First-principles data

[transition-state theory on optB88-vdW//r2SCAN+rVV10] clean (110) surface of molybdenum, bis(tert-butylimido)bis(dimethylamido)molybdenum adsorbed on a full inhibitor layer of ethanol (bound by EtOH → C2H5O* + ½ H2; 5.9 per nm²), less one molecule per cell,, supercell area of 1.54 nm² (remark: not checked against measurements; the reference layer relaxed to a lower form; with estimated vibrations): log10 of the first-order rate constant for molecular desorption in s⁻¹ at 150 °C = 9.4, log10 of the first-order rate constant for molecular desorption in s⁻¹ at 250 °C = 11.4, log10 of the first-order rate constant for molecular desorption in s⁻¹ at 350 °C = 12.7
[r2SCAN+rVV10] monoclinic (P21/c) HfO2 with Mn on 3.12% of the cation sites and compensating vacancies on 1.56% of the O sites, stress-free, one quasi-random Hf31MnO63 cell: mass density ρ = 9.988 g/cm^3, effective infrared-active mode frequency = 345 cm⁻¹
[CCSD(T)//ωB97X-D3(BJ)] gas-phase dissociative ionization e⁻ + TiCpF → TiF⁺ + Cp + 2 e⁻ (remark: not checked against measurements): thermochemical threshold at 0 K = 11.62 eV
[ωB97X-D3(BJ)] gaseous Zr(CH2Ph)Cl3⁺, doublet, rearranged, cation of: (benzyl)trichlorozirconium: shortest zirconium–chlorine distance = 2.300 Å
[CCSD(T)//ωB97X-D3(BJ)] the gas-phase oxygen transfer Co(CO)3 + N2O → CoO(CO)3 + N2 (remark: the same calculation in ωB97M-V missed its lab check on activation energies; a lower saddle may exist; its basis overbinds saddles with such heavy atoms, so the barrier is probably too low): transition-state enthalpy relative to the free reactants at 298 K for the quartet pathway = 139.4 kJ mol⁻¹
[DFT-r2SCAN] interstitial hydrogen in amorphous gallium zinc oxide (Ga:Zn = 1:2), 156-atom supercell, sample 7, EF at the CBM, referenced to ½H2 (remark: a learned potential made the glass; the activation energy is too high, to judge by measurements): formation plus migration energy for long-range diffusion, from the lowest-energy site, charge state +1 = 0.23 eV
[DFT-r2SCAN] indium zinc oxide (amorphous, 2 In per 1 Zn), O atom (bonded to 3 In; 3.32 Å from the defect) at an O vacancy holding one H (charge -1; as H on metal; the missing O was bonded to 3 In; nearest metals In at 2.0 Å, In at 2.0 Å, In at 2.2 Å, In at 3.3 Å and In at 3.8 Å) (remark: such values missed their lab check; a learned potential made the glass; the structure isn't a minimum in HSE06; it may ionize in a larger cell; metals trap two of the electrons, and in HSE06 such forms are almost never as stable as charge +1; includes a lasting rearrangement of the glass): ¹⁷O C_Q = 4.94 MHz, EFG tensor asymmetry = 0.89
[DFT-r2SCAN] GaAs (F-43m) with Se replacing 3.7% of the As atoms (8.1×10²⁰ cm⁻³), periodic dopants in charge state q = 0, undoped lattice parameters from r2SCAN (remark: the same calculation in HSE06 missed its lab check): [m_opt(SOC) − m_opt(no SOC)]/m_opt(no SOC) for the rigid-band pristine host with the same number of electrons = 0.0 %
[r2SCAN on r2SCAN+rVV10 geometries] glassy LaAlO3, reaction La-O + NH3 → La-NH2 + H-O of one molecule with one La-O bond, lowest among the bonds of this kind examined (remark: barely checked against measurements; a learned potential made the glass; probably about 0.2 eV too low, to judge by coupled cluster on molecules; the search is unsure in glasses with a metal; the attacked bond doesn't fully break): transition-state energy relative to the gas-phase molecule and pristine glass = -0.16 eV
[ωB97X-D3(BJ)] transition state of the gas-phase ligand exchange Co(CH2CHCH2)(CO)3 + SiH3N(CH3)2 → Co(N(CH3)2)(CO)3 + SiH3CH2CHCH2, singlet-state reaction: forming Si–C bond length = 2.16 Å, Mayer bond order between the bond-forming Si and C atoms = 0.64
[ωB97X-D3(BJ)] gaseous Mo(NtBu)Cl, name: (tert-butylimido)chloromolybdenum: charge on the Mo atom from Hirshfeld population analysis (HPA) = 0.48 e, Hirshfeld charge of the tert-butylimido group = -0.17 e, charge on the Cl atom from Hirshfeld population analysis (HPA) = -0.31 e, Hirshfeld ρs(Mo) = 3.04, Hirshfeld spin population summed over the atoms of the tert-butylimido (NtBu) ligand = -0.10, Hirshfeld ρs(Cl) = 0.06
[DFT-r2SCAN] wurtzite GaN (P63mc), interstitial H, charge -1, C3v symmetry, local vibrational mode: the 2nd highest of 2: change in harmonic wavenumber upon deuteration at the defect's H site = -333.4 cm⁻¹, harmonic H/D frequency ratio with the defect's H replaced by D = 1.361
[DFT-r2SCAN] Ir (#225), under [111] uniaxial compressive stress (remark: past the first instability in r2SCAN): lateral strain in the [1-10] direction at 10% axial compression = 3.3 %, lateral strain in the [1-10] direction at 12% axial compression = 4.5 %, lateral strain in the [1-10] direction at 14% axial compression = 6.2 %, lateral strain in the [1-10] direction at 14.5% axial compression = 6.7 %, lateral strain in the [1-10] direction at 16% axial compression = 8.3 %, lateral strain in the [1-10] direction at 18% axial compression = 14.1 %
[r2SCAN ΔSCF] indium zinc oxide (amorphous, 1 In per 1 Zn), Zn atom (neighbours O at 1.91, 1.93 and 2.04 Å; H at 1.70 Å; nearest metal Zn at 2.97 Å; 1.7 Å from the defect) at an O vacancy holding two H (charge +2; as one H on metal and a hydroxyl; the missing O was bonded to 3 In and 1 Zn; nearest metals Zn at 1.9 Å, In at 2.2 Å, In at 2.2 Å, In at 2.7 Å and Zn at 3.3 Å) (remark: not checked against measurements; a learned potential made the glass; the structure isn't a minimum in HSE06; without the cell's charged background, about 0.2 eV higher per unit of positive charge): ΔBE(Zn 2p) relative to the Zn mean in the defect-free film = 0.44 eV
[BEEF-vdW on rescaled rev-vdW-DF2 geometries] Si-terminated tetragonal MoSi2(112) with one Mo atom 3.1 Å below the surface replaced by Zr (remark: the same calculation in rev-vdW-DF2 missed its lab check on pure metals): substitution energy E_sub (Zr on the Mo site, elemental solid reference states) = 0.75 eV, segregation energy E_seg with respect to the same type of site at a depth of 5.0 Å (negative if this site is favoured) = -0.46 eV
[DFT-r2SCAN] Nb (#229), Co_i diffusion (remark: this method missed its lab check): maximum saddle-point energy along the path, referenced to the guest atom on a substitutional site = 2.07 eV